4H-silicon carbide, N substituting for C, ground-state configuration in each charge state by DD-r2SCAN (remark: not checked against measurements) => lowest principal value of the defect elastic dipole, q = +1, Fermi energy at the valence-band maximum (expansion positive) -7.4 eV, intermediate principal value of the elastic dipole tensor (positive = expansive) for charge state +1, Fermi level at the VBM -2.6 eV, highest elastic dipole principal value for the defect with charge +1, Fermi level at the top of the valence band (expansion positive) -2.6 eV
monoclinic HfO2 (space group P21/c), interstitial H next to interstitial O, in its lowest form at each charge by DD-r2SCAN (remark: not checked against measurements) => lowest principal value of the defect elastic dipole, q = +1, Fermi energy at the valence-band maximum (expansion positive) 0.8 eV, intermediate principal value of the elastic dipole tensor (positive = expansive) for charge state +1, Fermi level at the VBM 4.3 eV, highest elastic dipole principal value for the defect with charge +1, Fermi level at the top of the valence band (expansion positive) 9.3 eV